First-principles data

[the study of adsorption in HSE06 (starting from r2SCAN+rVV10's structures)] BaCu2Te2 in Pnma, (001) surface (remark: at this coverage): E_ads(O) from HSE06 = 1.40 eV, E_ads(S) from HSE06 = 0.51 eV, oxygen adsorption energy minus sulfur adsorption energy with the HSE06 hybrid functional = 0.886 eV
[r²SCAN] Cl4ILi5 in R-3m: ρ_calc = 2.67 g cm⁻³, decomposition energy ΔEd (compound minus competing phases) = 47 meV per atom, cohesive energy Ec = 3.32 eV atom⁻¹